PBEsol run on Cd2HgTe3 (space group Pm), In substituting for Cd (site 4 of 4), 1 in 8 finished: energy of substitution = 0.6 eV
MACE-MPA-0 (machine-learned potential) run on Sn4S7Te (space group R3m, rhombohedral), In incorporated on the Sn sublattice (next to 6 S), 1 out of 8 finished: energy of substitution = -0.1 eV
MACE-MPA-0 (machine-learned potential) run on WGeSi (space group I4mm, tetragonal), Al incorporated on the Ge sublattice, 1 out of 9 finished: energy of substitution = -0.6 eV
PBE run on Sc5AlN6 (space group C2/m, monoclinic), C incorporated on the N sublattice (next to 6 Sc), 1 out of 12 finished: energy of substitution = 3.8 eV
PET-OMAD-S (machine-learned potential) run on Ge3Si5 (space group Pmm2, orthorhombic), Sb incorporated on the Ge sublattice (site 1 of 3), 1 out of 12 finished: energy of substitution = 0.8 eV
PET-OMAD-S (machine-learned potential) run on CdHgSeTe (space group R3m), In substituting for Cd, 1 in 7 finished: energy of substitution = 0.0 eV
PBE run on K2TaNbO6 (space group R3m, rhombohedral), Zr incorporated on the Nb sublattice, 1 out of 4 finished: energy of substitution = 0.2 eV
PET-OMat-S (machine-learned potential) run on beta-Sn3N4 (space group P63/m), Al substituting for Sn, 1 in 12 finished: energy of substitution = -2.0 eV
PET-OMat-S (machine-learned potential) run on chalcopyrite CuGaSe2 (space group I-42d), Pb substituting for Cu, under -1.6% of biaxial strain in the (001) plane, 1 in 8 finished: energy of substitution = 1.5 eV
r2SCAN run on ThTc2Si2 (space group I4/mmm, tetragonal), Sn incorporated on the Si sublattice, biaxially strained by +1.6% in the ordered crystal's own (001) plane, 1 out of 10 finished: energy of substitution = 1.7 eV
PBE run on ScAl5N6 (space group R3), S substituting for N (site 4 of 4), 1 in 12 finished: energy of substitution = 2.5 eV
MACE-MPA-0 (machine-learned potential) run on VNbC2 (space group P-6m2), S substituting for C, 1 in 18 finished: energy of substitution = -0.8 eV
PET-OMat-S (machine-learned potential) run on half-Heusler ScNiSb (space group F-43m), Ir substituting for Ni, 1 in 8 finished: energy of substitution = 0.1 eV
PBE run on SrPbGeO4 (space group P2_12_12_1, orthorhombic), F incorporated on the O sublattice (site 1 of 4), 1 out of 16 finished: energy of substitution = 0.3 eV
MACE-MPA-0 (machine-learned potential) run on Al2MnCu (space group P4/mmm, tetragonal), Ni incorporated on the Cu sublattice, 1 out of 8 finished: energy of substitution = -0.9 eV
r2SCAN run on PbF2 (space group Fm-3m), Sb substituting for Pb, 1 in 8 finished: energy of substitution = 2.8 eV